Computed values

One impact of a neutral 14.3 eV Xe atom on uncovered Pt(111) substrate (45° off normal, 0 K slab, initial line of flight 1.84 and 1.91 Å from two Pt atoms of the top layer, depth z positive into the slab from the outermost host atom) was studied in r2SCAN molecular dynamics (remark: one trajectory, not a mean), where its depth of the projectile (at 1.3 fs) equals -4.30 Å, its depth of the projectile (at 16.5 fs) equals -3.80 Å, its depth of the projectile (at 30.6 fs) equals -3.34 Å, its depth of the projectile (at 44.8 fs) equals -2.88 Å, its depth of the projectile (at 59 fs) equals -2.42 Å and its depth of the projectile (at 73.8 fs) equals -1.99 Å. One impact of a neutral 25 eV Ar atom on Br-terminated Si(100)-(2×1) (one Br per dimer atom) (incident along the normal, aimed at a point 0.1 Å from the highest Si atom, on a line that passes 0.77 Å from Br 2.1 Å above the top and 0.10 Å from Si at the top, slab at 0 K, depths below the host's highest atom, negative above it) was studied in r2SCAN molecular dynamics (remark: one trajectory, not a mean), where its depth of the projectile (at 39.3 fs) equals -3.12 Å, its depth of the projectile (at 50.3 fs) equals -3.17 Å, its depth of the projectile (at 67 fs) equals -3.61 Å, its depth of the projectile (at 81.9 fs) equals -4.21 Å, its depth of the projectile (at 95.2 fs) equals -4.77 Å and its depth of the projectile (at 108.8 fs) equals -5.35 Å.